Computed values

At the r2SCAN+rVV10 level, the band of the bend of OH bonded to two Hf (the higher in wavenumber of 2 such; 2 modes per cell) at the reacting site before the step O-H* + MoF6 → O-MoF5* + HF on hydroxylated monoclinic HfO2(-111), with 2.3 terminal OH and 2.3 bridging OH per nm² (1.3 nm² cell) (remark: such values missed their lab check in r2SCAN+rVV10; other bonds also changed, which the equation doesn't show) shows a harmonic wavenumber (intensity-weighted mean) of 1083 cm-1 and a harmonic wavenumber with D in place of H of 786 cm-1.